DFT results

InBP2 in P-4m2, tetragonal by revPBE+D3(BJ) -> calculated HOMO-LUMO energy gap ΔEHL 0.138 eV
Sc5InN6 in C2/m, monoclinic, Si dopant on a N site (SiN) (next to 1 In and 5 Sc), substituted fraction x = 1/12 by DFT (r2SCAN) -> calculated HOMO-LUMO energy gap ΔEHL 0.000 eV